Calculated properties

[AM05] Cd2MgZnAs2I2 (Pm), 1 + 1 superlattice: volume per atom = 32.9 Å³/atom